{"compound": "Ti4SiN3", "space_group": "P6_3/mmc, no. 194", "method": "r2SCAN", "real part of the relative permittivity at 633 nm": -11, "absorptive part ε_2 of the complex permittivity for 633 nm light": 24}
{"compound": "Y8NiSe4S3", "space_group": "R-3m", "method": "r2SCAN", "real part of the relative permittivity at 633 nm": -1.7, "absorptive part ε_2 of the complex permittivity for 633 nm light": 5.9}
{"compound": "Li6Au5Cd", "space_group": "Immm, no. 71", "method": "r2SCAN", "real part of the relative permittivity at 633 nm": -23, "absorptive part ε_2 of the complex permittivity for 633 nm light": 18}
{"compound": "V2C", "space_group": "Pbcn, no. 60", "method": "r2SCAN", "real part of the relative permittivity at 633 nm": 3.5, "absorptive part ε_2 of the complex permittivity for 633 nm light": 28}
{"compound": "TiTa2V2B6", "space_group": "Cmmm", "method": "r2SCAN", "real part of the relative permittivity at 633 nm": 0.42, "absorptive part ε_2 of the complex permittivity for 633 nm light": 20}
{"compound": "MgAuZn4", "space_group": "Cmcm, no. 63", "method": "r2SCAN", "real part of the relative permittivity at 633 nm": -24, "absorptive part ε_2 of the complex permittivity for 633 nm light": 22}
{"compound": "CaRh2Zn3", "space_group": "P6/mmm, no. 191", "method": "r2SCAN", "real part of the relative permittivity at 633 nm": -4.8, "absorptive part ε_2 of the complex permittivity for 633 nm light": 15}
{"compound": "CaYbAsCl", "space_group": "R3m, no. 160", "method": "r²SCAN+rVV10", "real part of the relative permittivity at 633 nm": 6.4, "absorptive part ε_2 of the complex permittivity for 633 nm light": 1.9}
{"compound": "Zr4C2SbP", "space_group": "P-6m2", "method": "r2SCAN", "real part of the relative permittivity at 633 nm": -2.5, "absorptive part ε_2 of the complex permittivity for 633 nm light": 17}
{"compound": "Ag2In3Sn4", "space_group": "C2/m, no. 12", "method": "r2SCAN", "real part of the relative permittivity at 633 nm": -27, "absorptive part ε_2 of the complex permittivity for 633 nm light": 22}
{"compound": "Ca2GaSn4", "space_group": "I4/mmm, no. 139", "method": "r2SCAN", "real part of the relative permittivity at 633 nm": -22, "absorptive part ε_2 of the complex permittivity for 633 nm light": 15}
{"compound": "BaZnSbF", "space_group": "P4/nmm, no. 129", "method": "r2SCAN", "real part of the relative permittivity at 633 nm": 13, "absorptive part ε_2 of the complex permittivity for 633 nm light": 0.81}
{"compound": "Sc5Pt4Ge6", "space_group": "Immm, no. 71", "method": "r2SCAN", "real part of the relative permittivity at 633 nm": 11, "absorptive part ε_2 of the complex permittivity for 633 nm light": 20}
{"compound": "Ti2PtIn", "space_group": "P4/mmm, no. 123", "method": "r2SCAN", "real part of the relative permittivity at 633 nm": -0.01, "absorptive part ε_2 of the complex permittivity for 633 nm light": 16}
{"compound": "Sc5HfAl4", "space_group": "P4/mmm", "method": "r2SCAN", "real part of the relative permittivity at 633 nm": -0.69, "absorptive part ε_2 of the complex permittivity for 633 nm light": 24}
{"compound": "Y2RhPt3Si4", "space_group": "P-4m2, no. 115", "method": "r2SCAN", "real part of the relative permittivity at 633 nm": -0.52, "absorptive part ε_2 of the complex permittivity for 633 nm light": 13}
{"compound": "ScPtSi2", "space_group": "Cmcm, no. 63", "method": "r2SCAN", "real part of the relative permittivity at 633 nm": 1.6, "absorptive part ε_2 of the complex permittivity for 633 nm light": 15}
{"compound": "ScNiRhAu", "space_group": "Pmmm, no. 47", "method": "r2SCAN", "real part of the relative permittivity at 633 nm": 12, "absorptive part ε_2 of the complex permittivity for 633 nm light": 38}
{"compound": "Sr2Ni2In", "space_group": "Cmmm, no. 65", "method": "r2SCAN", "real part of the relative permittivity at 633 nm": -4.0, "absorptive part ε_2 of the complex permittivity for 633 nm light": 15}
{"compound": "WMoTe2S2", "space_group": "P-6m2", "method": "r²SCAN+rVV10", "real part of the relative permittivity at 633 nm": 14, "absorptive part ε_2 of the complex permittivity for 633 nm light": 13}
{"compound": "Sc5HfRh6", "space_group": "Cmmm, no. 65", "method": "r2SCAN", "real part of the relative permittivity at 633 nm": -4.8, "absorptive part ε_2 of the complex permittivity for 633 nm light": 11}
{"compound": "EuMn2As2", "space_group": "P-3m1", "method": "r2SCAN", "real part of the relative permittivity at 633 nm": 12, "absorptive part ε_2 of the complex permittivity for 633 nm light": 8.8}
{"compound": "Ba2Ni3", "space_group": "P-3m1", "method": "r²SCAN+rVV10", "real part of the relative permittivity at 633 nm": 0.33, "absorptive part ε_2 of the complex permittivity for 633 nm light": 9.6}
{"compound": "Sc6Ni2Al", "space_group": "Immm", "method": "r2SCAN", "real part of the relative permittivity at 633 nm": -3.2, "absorptive part ε_2 of the complex permittivity for 633 nm light": 18}